Computed values

| Compound | Space group | Case | Method | Remark | Result |
|---|---|---|---|---|---|
| Bi4As2Se3 | P-3m1 | - | GAM | - | harmonic mean of the directional hole effective masses 0.449 m0 |
| Bi₄SSeTe₄ | Cm | - | LDA | - | harmonic mean of the directional hole effective masses 0.291 m0 |
| C₉H₃BCl₄F₂N₂ | P1̄ | - | r2SCAN+D4 | doubtful | harmonic mean of the directional hole effective masses 3.201 m0 |
| GaAl₂BN₄ | Imm2 | - | GGA-PBEsol | - | harmonic mean of the directional hole effective masses 1.354 m0 |
| TiSi₃O₈ | P2/m | +0.5% equibiaxial strain in (001) | optB88-vdW | - | harmonic mean of the directional hole effective masses 1.575 m0; energy difference ΔE with respect to the unstrained lattice 0.624 meV atom⁻¹; half-trace of the in-plane stress tensor (compression negative) 2.291 GPa |
| AgCNSe | Pnnm | +2.4% equibiaxial strain in (010) | GGA-PBEsol | - | harmonic mean of the directional hole effective masses 0.585 m0; energy difference ΔE with respect to the unstrained lattice 2.135 meV atom⁻¹; half-trace of the in-plane stress tensor (compression negative) 0.712 GPa |
| Li₆PO₅F | F4̄3m | - | GGA-PBEsol | doubtful | harmonic mean of the directional hole effective masses 3.808 m0 |
| scheelite-type LuVO₄ | I4₁/a | - | GGA-PBEsol | - | harmonic mean of the directional hole effective masses 1.998 m0 |
| HfO₂ | Pmn2₁ | +3.38% [100]/[010] shear strain | r²SCAN | doubtful | harmonic mean of the directional hole effective masses 3.269 m0 |
| SiO₂ | P2₁2₁2₁ | - | r²SCAN | - | harmonic mean of the directional hole effective masses 1.819 m0 |
| C6H4BrNO | P21 | at 8 GPa | rVV10 | - | harmonic mean of the directional hole effective masses 2.074 m0 |
| HfZr₂GeS₈ | C222 | - | WC | doubtful: the gap is so narrow that the bands may be inverted | harmonic mean of the directional hole effective masses 0.563 m0 |